First-principles data

Crystal & Symmetry & Functional & Remark & Theoretical Eg [eV] & lab value \\
\hline
CaTiGeO₅ & C2/c & GW (G₀W₀@r²SCAN) & - & 5.01 & - \\
SrPdVO₅ & P1̄ & HSE06 & - & 1.82 & - \\
CuV₄Se₈ & F4̄3m & HSE06 & - & 0.00 & - \\
C₁₃H₁₇NO₂S & P1̄ & HSE06 & - & 4.15 & - \\
Hg₂SiF₈ & C2/m & r²SCAN & - & 2.50 & - \\
Ba₃Zn₃(TeO₆)(PO₄)₂ & P321 & GW (G₀W₀@r²SCAN) & - & 5.90 & - \\
ZrAu₄Zn₃ & R3̄m & r²SCAN & - & 0.00 & - \\
Tl2Mg(SeO3)2 & R-3m & HSE06 & - & 4.14 & - \\
Pd₆AuIn & C2/m & HSE06 & - & 0.00 & - \\
Na₄Np₃ZrS₈ & R3̄m & HSE06 & - & 0.00 & - \\
BaSrTi2N4 & P4mm & HSE06 & - & 1.86 & - \\
YSbTe & P4/nmm & HSE06 & - & 0.00 & - \\
Zn₂Ge₂AsP₃ & C2 & GW (G₀W₀@r²SCAN) & - & 1.88 & - \\
Rb₃ScCr₂S₆ & C2/m & r²SCAN & - & 1.89 & - \\
La₂ZnO₄ & C2/m & HSE06 & - & 4.63 & - \\
Ra₂PbF₆ & Immm & HSE06 & - & 6.21 & - \\
magnesium dititanate (MgTi₂O₅) & P2₁ & r²SCAN & - & 3.40 & MgTi2O5 (Cmcm): band gap = 3.6 eV (298 K) \\
V₂Se₃ & P1̄ & HSE06 & - & 0.69 & - \\
Y₈Sn₃Te₄Se & R3̄m & r²SCAN+rVV10 & - & 0.00 & - \\
CoH₄C₆O₃ & P1̄ & HSE06 & - & 4.24 & - \\
Ba₃O(CO₄) & I4/mcm & HSE06 & - & 5.26 & - \\
Ce₃Cr₂N₆ & I4/mmm & HSE06 & - & 0.33 & - \\
Fe4Ni5Rh2 & P-1 & HSE06 & - & 0.00 & - \\
Cs2AgF8 & C2/m & HSE06 & - & 1.62 & - \\
Rb3Fe2Cl9 & P-3m1 & HSE06 & - & 3.01 & - \\
Sr₃Ce₂HfP₆ & C2/m & HSE06 & - & 0.77 & - \\
K₃Er(SO₄)₃ & Pc & HSE06 & 4f levels left out & 7.27 & - \\
Cs₂CuH₃ & P6₃/mmc & HSE06 & - & 2.94 & - \\
HfNb₃C₄ & Pm3̄m & r²SCAN & - & 0.00 & - \\
W2OF8 & P1 & r²SCAN+U+rVV10 & - & 1.79 & - \\
LaZrNi₈B₂ & P6/mmm & r²SCAN & - & 0.00 & - \\
Rb₃Ho₂SbTe₆ & C2/m & HSE06 & 4f levels left out & 2.46 & - \\